cubic Na₃CrS₄ [I-43m] by r²SCAN -> mass per unit volume 2.44 g/cm³, signed distance to the hull of all other phases (positive above) 139 meV/atom, atomisation energy per atom 3.32 eV atom⁻¹
Sr2MnPdSi [Cmcm] by PBE -> mass per unit volume 4.85 g/cm³, signed distance to the hull of all other phases (positive above) 83 meV/atom, atomisation energy per atom 3.49 eV atom⁻¹, N(EF) 0.43 per eV per atom
Sr2ZnIrO6 [P21/c] by r²SCAN -> mass per unit volume 7.09 g/cm³, signed distance to the hull of all other phases (positive above) -29 meV/atom, atomisation energy per atom 4.93 eV atom⁻¹
orthorhombic W₂NiBeSi₂ [Cmcm] by r²SCAN -> mass per unit volume 11.54 g/cm³, signed distance to the hull of all other phases (positive above) 28 meV/atom, atomisation energy per atom 5.96 eV atom⁻¹, N(EF) 0.31 per eV per atom